DFT results

crystal, theory, remark, result
film of BaMg2Bi2(0001) on hexagonal BN(0001), r²SCAN+rVV10, -, interface separation energy 0.306 J/m2; shortest interatomic distance across the interface 3.17 Å; interface dipole 0.752 eV
"film of Pd(100) on ZnSnP2(110), lattice match 4", r²SCAN+rVV10, this method failed a lab check: work of separation, interface separation energy 3.20 J/m2
film of TmMg(100) on Ag(100), r²SCAN+rVV10, -, interface separation energy 2.36 J/m2; shortest interatomic distance across the interface 2.70 Å; work function of TmMg minus that of Ag -1.20 eV
Pmmn Cu3Sn(001) on P-4m2 AlInP2(001) [zincblende (100)], r²SCAN+rVV10, this method failed a lab check: work of separation, interface separation energy 1.25 J/m2
film of ZrN(100) on WN(10-10), r²SCAN+rVV10, -, interface separation energy 2.71 J/m2; shortest interatomic distance across the interface 2.21 Å; work function of ZrN minus that of WN -2.93 eV
film of TlBr(110) on ZnO(11-20), r²SCAN+rVV10, -, interface separation energy 0.564 J/m2; shortest interatomic distance across the interface 2.53 Å; interface dipole -0.783 eV
"film of Pd(100) on InVO4(010), lattice match 2", r²SCAN+rVV10, this method failed a lab check: work of separation, interface separation energy 1.44 J/m2
P21/m HfTe3(001) on P4/nmm ZrSiSe(001), r²SCAN+rVV10, -, interface separation energy 0.316 J/m2; shortest interatomic distance across the interface 3.63 Å; work function of HfTe3 minus that of ZrSiSe -0.0225 eV
film of PtSn(10-10) on SrNbO3(100), r²SCAN+rVV10, -, interface separation energy 1.65 J/m2; shortest interatomic distance across the interface 3.01 Å; work function of PtSn minus that of SrNbO3 1.65 eV
I-42d ZnSiAs2(100) on P63mc ZnO(11-20), r²SCAN+rVV10, -, interface separation energy 0.803 J/m2; shortest interatomic distance across the interface 1.90 Å; interface dipole 0.311 eV
Ta-terminated Ta2N(0001)–Tl(0001) interface, r²SCAN+rVV10, -, work of interfacial separation per unit area 2.26 J/m2; adhesion energy W_ad (capped at twice the metal's surface energy) 0.938 J/m2; wetting angle θ 0 degrees; interfacial distance 2.51 Å
film of W2B(211) on Ru(0001), r²SCAN+rVV10, -, interface separation energy 5.78 J/m2; shortest interatomic distance across the interface 2.14 Å; work function of W2B minus that of Ru -0.301 eV
film of Ir3Si(101) on SmRh(110), r²SCAN+rVV10, -, interface separation energy 3.74 J/m2; shortest interatomic distance across the interface 2.43 Å; work function of Ir3Si minus that of SmRh 1.68 eV
Co(0001) on Li2O(110) (antifluorite structure), r²SCAN+rVV10, this method failed a lab check: a work of adhesion's change between two substrates, work of interfacial separation per unit area 1.21 J/m2; adhesion energy W_ad (capped at twice the metal's surface energy) 1.21 J/m2; wetting angle θ 122 degrees
film of GaP(110) on YNbO4(010), r²SCAN+rVV10, -, interface separation energy 0.499 J/m2; shortest interatomic distance across the interface 2.05 Å; interface dipole 0.793 eV
film of Sb2Te3(0001) on tetragonal GeO2(100), r²SCAN+rVV10, -, interface separation energy 0.247 J/m2; shortest interatomic distance across the interface 3.14 Å; interface dipole -0.833 eV